Calculations on shandite-type Ni₃In₂S₂ with DFT-PBE yield a volume of 16.6 Å³/atom.
Measurements on unstrained WS2 (layer-type, P63/mmc) find a band gap of 1.35 eV. Calculations on hexagonal WS₂ (No. 194) (fixed WSe₂ cell) with TASK yield a calculated band gap of 0.78 eV.
Calculations on monoclinic NiAgCu₂ (No. 11) (under biaxial strain of -1% in the (010) plane) with DFT-PBEsol yield a volume of 12.4 Å³/atom.
With MACE-MPA-0 (machine-learned potential), we obtain for rhombohedral CuAl₃ (No. 166) a formation energy of -0.06 eV/atom.
Calculations on SrPbPI (Pmm2) (on the lattice of SrPbAsI) with HSE06@PBE yield a calculated smallest direct gap of 1.636 eV.
Calculations on monoclinic In₂GeSnO₇ (No. 8) with DFT (r2SCAN) (remark: doubtful: it includes the strain energy of another functional's geometry) yield a formation energy of -1.80 eV/atom.
Calculations on LiHgP (F-43m) (+3% biaxial strain in the (111) plane, other dimensions held) with PBE+D3(BJ) yield a lowest optical phonon at the zone centre (negative if imaginary) of 136.5 cm⁻¹.
Calculations on tetragonal YPbPTe (No. 123) with MACE-MPA-0 (machine-learned potential) yield an elastic constant C44 of 14.28 GPa, a Poisson's ratio (Hill average) of 0.298, a longitudinal speed of sound in a polycrystal of 3.672 km/s, a transverse speed of sound in a polycrystal of 1.969 km/s and an elastic Debye temperature of 213.3 K.
With DFT-PBEsol, we obtain for monoclinic CuCrO₂ (No. 12) (+0.8% [001] uniaxial strain) a magnetic moment of 0.00 μB/atom.
With PBE+U, we obtain for V5Bi3O14 (Cm) a volume of 15.9 Å³/atom.
Calculations on orthorhombic ordered TiSe₀.₅S₀.₅ (No. 44) (+1.5% (100) biaxial strain, out-of-plane dimension fixed) with DFT-PBEsol yield a mean Fermi velocity of 2.152 10⁵ m/s.
With DFT-PBEsol, we obtain for tetragonal ordered W₀.₇₅Mo₀.₂₅O₃ (No. 123) (-2% [100] uniaxial strain) a volume of 13.5 Å³/atom.